Calculated properties

Q: What does r2SCAN molecular dynamics give for the recoil ejection of SiCl3 from the surface of Si(100)(2×1) with H–Si–Si–H dimers after taking up 5.1 × 10¹⁴ HCl/cm² (1.18 nm² cell, 0 K, one simulation of a 4.402 eV kick along the outward normal to the whole SiCl₃ unit, which is anchored by 1 Si-Si bond and whose Si sits 1.07 Å below the top atom)?
A: The gain in potential energy (at 20.59 fs) is 0.51 eV, the gain in potential energy (at 44.79 fs) is 1.30 eV, the gain in potential energy (at 73.39 fs) is 2.32 eV, the gain in potential energy (at 112.99 fs) is 3.39 eV and the gain in potential energy (at 194.39 fs) is 3.29 eV.